DFT results

* ordered Sr0.5Ca0.5O (R-3m), substitutional N on the O site, 1 in 14: DFT-PBE (remark: doubtful: it includes the strain energy of another functional's geometry) substitution energy 5.42 eV
* AgP2 (P21/c), (001) surface, 10.9 Å film: DFT-PBE surface energy 0.91 J/m²
* Li3 Nb1 S3 Te1 (R3m): PET-OMAD-S (machine-learned potential) bulk modulus 10 GPa
* Al1 As1 Ga2 Sb2 (P3m1), substitutional Te on the Sb site (next to 3 Al and 1 Ga), 1 in 8: PBE+D3(BJ) calculated gap between filled and empty levels 0.000 eV